Simulation summary

When tetragonal Pb2Mg2LaK [P4/nmm, no. 129] (no spin) is calculated with DFT-r2SCAN, the density is 5.62 g/cm³, the cohesive energy is 2.80 eV/atom and the states at Fermi level is 0.38 per eV per atom.
When monoclinic Mo2TaAgS6 [Cm, no. 8] is calculated with DFT-HSE06, the theoretical band gap is 1.44 eV.
When Rb2NaNiO3 [Amm2] is calculated with DFT-r2SCAN, the theoretical least direct gap is 0.83 eV.
When orthorhombic Mo2AuS4Cl [Pmm2, no. 25] is calculated with r²SCAN+rVV10, the volume is 20.4 Å³/atom.
We ran r²SCAN+rVV10 on trigonal InGe3Te [P-3m1, no. 164] and found that its volume is 27.6 Å³/atom.
We ran r²SCAN+D4 on triclinic C5H2NBrCl4 [P1, no. 1] (no spin) and found that its energy of formation is -0.04 eV/atom.
When tetragonal CoK3O4 [I-42m, no. 121] is calculated with r²SCAN+rVV10, the density is 2.86 g/cm³, the energy above competing phases is 76 meV/atom and the cohesive energy is 3.78 eV/atom.
When EuGaAl [P63/mmc] is calculated with DFT-r2SCAN, the bulk modulus is 39 GPa.